Task: estimate the r2SCAN meta-GGA result for Ca5TiN4F2 [Amm2] (remark: has imaginary modes).
Answer: largest imaginary phonon frequency -78 cm^-1, upper limit of the phonon spectrum 721 cm^-1 and zone-center wavenumber νLO of the highest longitudinal mode 706 cm^-1

Task: estimate the r2SCAN meta-GGA result for the barium calcium fluoride Ba2CaF6 [Immm].
Answer: one-dimensional r.m.s. amplitude of vibration of barium atoms at 0 K 0.037 Å, one-dimensional r.m.s. amplitude of vibration of calcium atoms at 0 K 0.052 Å and one-dimensional r.m.s. amplitude of vibration of fluorine atoms at 0 K 0.067 Å

Task: estimate the r²SCAN+SOC result for AsSeS [P21] (remark: The undoped crystal's own electrons and holes change the coefficient by 10 μV/K or more up to 10¹⁸ per cm³ at 900 K, and the second set's often at heavier doping and lower temperature too. Those values hang on the gap, and on giving electrons and holes the same relaxation time. r2SCAN usually makes a gap too narrow. HSE06 gives these bands a gap of 1.90 eV).
Answer: Seebeck coefficient S (undoped, DOS scattering, 900 K) 145 μV K⁻¹

Task: estimate the r2SCAN meta-GGA result for the vanadium cobalt arsenide V4Co5As5 [I-4] (at T = 600 K).
Answer: phonon frequency below which 50% of the heat is carried 78 cm^-1 and phonon frequency below which 90% of the heat is carried 167 cm^-1